Calculated properties

EV93 gives the (010) face of Li₂NiO₃ (No. 12) (12.6 Å thin film) a maximum atom-resolved spin moment of 0.948 Bohr magnetons.